First-principles data

When N_B in c-boron nitride (net spin 1 μB at charge +1 and 0 μB at charge 0) is calculated with HSE06 + one-dimensional multiphonon theory (remark: from an extrapolated curve; other routes probably dominate; depends on where the coupling is taken; such values missed their lab check badly, and real capture can be far faster), the direct multiphonon capture cross-section at 300 K (electron capture at charge +1) is 4.9e-21 cm², the direct multiphonon capture cross-section at 150 K (electron capture at charge +1) is 8e-21 cm², the direct multiphonon capture cross-section at 450 K (electron capture at charge +1) is 5.6e-21 cm², the direct multiphonon capture coefficient at 300 K (electron capture at charge +1) is 8.9e-14 cm³/s and the activation energy of the capture cross-section near 300 K (electron capture at charge +1) is -0.01 eV.

We ran DD-r²SCAN + one-dimensional multiphonon theory with HSE06 coupling on the Hᵢ-N_O associate in bixbyite indium sesquioxide (#206) (net spin 1 μB at charge +1 and 0 μB at charge 0, in a metastable form at charge 0) (remark: one charge is never the lowest (negative U); the host also self-traps holes; such values missed their lab check badly, and real capture can be far faster) and found that its direct multiphonon capture cross-section at 300 K (hole capture at charge 0) is 6e-20 cm².

We ran r²SCAN + one-dimensional multiphonon theory with HSE06 coupling on In on Ga's site next to a vacancy of Ga in wurtzite GaN (P63mc) (net spin 1 μB at charge -2 and 0 μB at charge -3) (remark: such values missed their lab check badly, and real capture can be far faster) and found that its direct multiphonon capture cross-section at 300 K (electron capture at charge -2) is 1.4e-19 cm².

When the V_O-Ga_Al associate in alpha-aluminium oxide (#167) (net spin 0 μB at charge +2 and 1 μB at charge +1, in a metastable form at charge +2) is calculated with HSE06 + one-dimensional multiphonon theory (remark: one charge is never the lowest (negative U); other routes probably dominate; such values missed their lab check badly, and real capture can be far faster), the direct multiphonon capture cross-section at 300 K (hole capture at charge +1) is 2.9e-24 cm², the direct multiphonon capture cross-section at 450 K (hole capture at charge +1) is 3e-23 cm², the direct multiphonon capture coefficient at 300 K (hole capture at charge +1) is 2.3e-17 cm³/s and the activation energy of the capture cross-section near 300 K (hole capture at charge +1) is 0.14 eV.

We ran HISS + one-dimensional multiphonon theory with HSE06 coupling on Mg_Hf in polar orthorhombic hafnium dioxide (#29) (net spin 1 μB at charge -1 and 0 μB at charge -2) (remark: one charge is never the lowest (negative U); from an extrapolated curve; near or past the s-wave limit, so it only shows fast capture; such values missed their lab check badly, and real capture can be far faster) and found that its direct multiphonon capture cross-section at 300 K (hole capture at charge -2) is 6.1e-13 cm².

When Hᵢ in zirconium orthosilicate (#141) (net spin 0 μB at charge +1 and 1 μB at charge 0) is calculated with r²SCAN + one-dimensional multiphonon theory with HSE06 coupling (remark: one charge is never the lowest (negative U); from an extrapolated curve; near or past the s-wave limit, so it only shows fast capture; such values missed their lab check badly, and real capture can be far faster), the direct multiphonon capture cross-section at 300 K (electron capture at charge +1) is 1.1e-14 cm².

We ran HSE06 + one-dimensional multiphonon theory on Cu on La's site in hexagonal La2O3 (P-3m1) (net spin 2 μB at charge +2 and 1 μB at charge +1) (remark: it has rearranged away from the named sites; the same atoms are lower as another defect; the host also self-traps holes; from an extrapolated curve; such values missed their lab check badly, and real capture can be far faster) and found that its direct multiphonon capture cross-section at 300 K (hole capture at charge +1) is 9.4e-18 cm², its direct multiphonon capture cross-section at 150 K (hole capture at charge +1) is 1.6e-18 cm², its direct multiphonon capture cross-section at 450 K (hole capture at charge +1) is 2.1e-17 cm², its direct multiphonon capture coefficient at 300 K (hole capture at charge +1) is 7.3e-11 cm³/s and its activation energy of the capture cross-section near 300 K (hole capture at charge +1) is 0.06 eV.

When Y_Ti in anatase titania (net spin 1 μB at charge 0 and 0 μB at charge -1) is calculated with HSE06 + one-dimensional multiphonon theory (remark: the same atoms are lower as another defect; other routes probably dominate; such values missed their lab check badly, and real capture can be far faster), the direct multiphonon capture cross-section at 300 K (electron capture at charge 0) is 6.8e-22 cm², the direct multiphonon capture cross-section at 150 K (electron capture at charge 0) is 2.3e-22 cm², the direct multiphonon capture cross-section at 450 K (electron capture at charge 0) is 2e-21 cm², the direct multiphonon capture coefficient at 300 K (electron capture at charge 0) is 8.6e-15 cm³/s and the activation energy of the capture cross-section near 300 K (electron capture at charge 0) is 0.06 eV.